DFT results

When the reaction Ru(PhEt)(chd)* → Ru(chd)* + PhEt* on Ru(10-15) (PhEt: ethylbenzene, chd: 1,3-cyclohexadiene) is calculated with harmonic transition-state theory on optB88-vdW//rev-vdW-DF2 (remark: the same calculation in rev-vdW-DF2 missed its lab check on barriers; a bond is so stretched that an adsorbate may be little more than its pieces; the barrier may be too low, as DFT didn't follow the whole path), the log10 of the forward rate constant in s⁻¹ at 200 °C is 12.1, the log10 of the forward rate constant in s⁻¹ at 300 °C is 12.3 and the log10 of the forward rate constant in s⁻¹ at 400 °C is 12.4.
When the reaction NH* → H* + N* on Mo(111) is calculated with harmonic transition-state theory on r2SCAN+rVV10//rev-vdW-DF2 (remark: the same calculation in rev-vdW-DF2 missed its lab check on barriers), the log10 of the forward rate constant in s⁻¹ at 200 °C is 6.4, the log10 of the forward rate constant in s⁻¹ at 300 °C is 7.6, the log10 of the forward rate constant in s⁻¹ at 400 °C is 8.5 and the log10 of the site-normalized backward rate constant in s⁻¹ at unit coverages, 300 °C is 2.8.